## clean TiN(100) surface, bis(cyclopentadienyl)ruthenium adsorbed on a full inhibitor layer of 3-hexyne (bound by hexyne → C6H9* + ½ H2; 2.8 per nm²), less one molecule per cell,, 10 Pa gas pressure, 1.78 nm² cell
transition-state theory on rev-vdW-DF2//r2SCAN+rVV10 results
remark: not checked against measurements; with estimated vibrations
log10 θ_mol,eq (fractional, non-reactive) at 250 °C: -5.8

## amorphous Si3N4 with 4.3 NH2 and 4.3 NH per nm², bis(tert-butylimido)bis(dimethylamido)molybdenum adsorbed on a full inhibitor layer of acetic acid (bound by AcOH + NH2* → C2H3O2* + NH3; 4.3 per nm²), 1.16 nm² cell, gas at 10 Pa
transition-state theory on HSE06-D3(BJ)//r2SCAN+rVV10 results
remark: not checked against measurements; crowded by its periodic images; one patch of a glass that a learned potential made; the slab has a lower form; with estimated vibrations
log10 θ_mol,eq (fractional, non-reactive) at 250 °C: -7.3

## GaN(0001) with 75% of the surface Ga atoms bearing OH and 25% bearing H2O, aniline adsorbed, 10 Pa gas pressure, 1.05 nm² cell
transition-state theory on ωB97M-V//r2SCAN+rVV10 results
remark: not checked against measurements; the polar slab has an unscreened field; the slab has a lower form
log10 θ_mol,eq (fractional, non-reactive) at 250 °C: -7.1

## clean copper (111) surface, tricarbonyl(trimethylenemethane)ruthenium adsorbed on a full inhibitor layer of butanethiol (bound by BuSH → C4H9S* + ½ H2; 6.1 per nm²), less one molecule per cell,, 10 Pa gas pressure, 1.48 nm² cell
transition-state theory on optB88-vdW//r2SCAN+rVV10 results
remark: not checked against measurements; with estimated vibrations
log10 θ_mol,eq (fractional, non-reactive) at 250 °C: -7.2

## bare Ru(0001), tetrakis(tert-butoxo)hafnium adsorbed on a full inhibitor layer of pyridine (bound by pyridine → pyridine*; 2.5 per nm²), 1.57 nm² cell, gas at 10 Pa
transition-state theory on rev-vdW-DF2//r2SCAN+rVV10 results
remark: not checked against measurements; with estimated vibrations
log10 θ_mol,eq (fractional, non-reactive) at 250 °C: -8.5

## bare W(110), HfI4 adsorbed on a full inhibitor layer of butylphosphonic acid (bound by BuPO3H2 → PC4H10O3* + ½ H2; 5.4 per nm²), less one molecule per cell,, 1.48 nm² cell, gas at 10 Pa
transition-state theory on r2SCAN+rVV10 results
remark: not checked against measurements; the reference layer relaxed to a lower form; with estimated vibrations
log10 θ_mol,eq (fractional, non-reactive) at 250 °C: -8.9

## clean molybdenum (110) surface, H2 adsorbed on a full inhibitor layer of methanethiol (bound by MeSH → CH3S* + ½ H2; 7.8 per nm²), 10 Pa gas pressure, 1.54 nm² cell
transition-state theory on r2SCAN+rVV10 results
remark: this method missed its lab check on layers' densities and losses
log10 θ_mol,eq (fractional, non-reactive) at 250 °C: -6.8

## amorphous HfO2 surface with an OH density of 6.7 nm⁻², tricarbonyl(trimethylenemethane)ruthenium adsorbed on a full inhibitor layer of 3-hexyne (bound by hexyne + H* → C6H11*; 2.5 per nm²), less one molecule per cell,, 10 Pa gas pressure, 1.19 nm² cell
transition-state theory on r2SCAN+rVV10 results
remark: not checked against measurements; one patch of a glass that a learned potential made; with estimated vibrations
log10 θ_mol,eq (fractional, non-reactive) at 250 °C: -6.9

## amorphous SiO2 surface with an OH density of 4.1 nm⁻², MoOCl4 adsorbed on a full inhibitor layer of butylphosphonic acid (bound by BuPO3H2 + OH* → PC4H10O3* + H2O; 3.4 per nm²), less one molecule per cell,, 10 Pa gas pressure, 1.45 nm² cell
transition-state theory on rev-vdW-DF2//r2SCAN+rVV10 results
remark: not checked against measurements; one patch of a glass that a learned potential made; the slab has a lower form; with estimated vibrations
log10 θ_mol,eq (fractional, non-reactive) at 400 °C: -4.5

## amorphous Al2O3 surface with an OH density of 7.2 nm⁻², HfCl4 adsorbed on a full inhibitor layer of ethanol (bound by EtOH + OH* → C2H5O* + H2O; 5.4 per nm²), less one molecule per cell,, 10 Pa gas pressure, 1.11 nm² cell
transition-state theory on r2SCAN+rVV10 results
remark: not checked against measurements; one patch of a glass that a learned potential made; the slab has a lower form; with estimated vibrations
log10 θ_mol,eq (fractional, non-reactive) at 250 °C: -0.1

## amorphous MoO3 with 4.1 OH/nm² (model of the native oxide on Mo), tetrakis(dimethylamido)hafnium adsorbed on a full inhibitor layer of ethanol (bound by EtOH + OH* → C2H5O* + H2O; 3.4 per nm²), 10 Pa gas pressure, 1.46 nm² cell
transition-state theory on r2SCAN+rVV10 results
remark: not checked against measurements; one patch of a glass that a learned potential made; with estimated vibrations
log10 θ_mol,eq (fractional, non-reactive) at 250 °C: -0.1

## amorphous TiO2 surface with an OH density of 4.1 nm⁻², tricarbonyl(trimethylenemethane)ruthenium adsorbed on a full inhibitor layer of butanethiol (bound by BuSH + OH* → C4H9S* + H2O; 2.7 per nm²), 10 Pa gas pressure, 1.46 nm² cell
transition-state theory on r2SCAN+rVV10 results
remark: not checked against measurements; one patch of a glass that a learned potential made; with estimated vibrations
log10 θ_mol,eq (fractional, non-reactive) at 250 °C: -7.2

## 2×1 reconstruction of the Si0.5Ge0.5 (100) surface terminated with one chlorine per dimerized atom, AsH3 adsorbed, 10 Pa gas pressure, 1.22 nm² cell
transition-state theory on r2SCAN+rVV10 results
remark: not checked against measurements; one random arrangement of the alloy
log10 θ_mol,eq (fractional, non-reactive) at 250 °C: -8.9

## bare Pt(111), bis(cyclopentadienyl)dihydridomolybdenum adsorbed, 1.07 nm² cell, gas at 10 Pa
transition-state theory on optB88-vdW//r2SCAN+rVV10 results
remark: not checked against measurements; its electronic state is in doubt; the adsorbed molecule has a nearly broken bond
log10 θ_mol,eq (fractional, non-reactive) at 250 °C: 0.0

## amorphous Ta2O5 surface with an OH density of 4.7 nm⁻², HfCl4 adsorbed on a full inhibitor layer of bis(dimethylamino)dimethylsilane (bound by SiMe2(NMe2)2 + H* → SiC4H12N* + C2H7N; 3.1 per nm²), 10 Pa gas pressure, 1.27 nm² cell
transition-state theory on ωB97M-V//r2SCAN+rVV10 results
remark: not checked against measurements; one patch of a glass that a learned potential made; the slab has a lower form; with estimated vibrations
log10 θ_mol,eq (fractional, non-reactive) at 250 °C: -8.8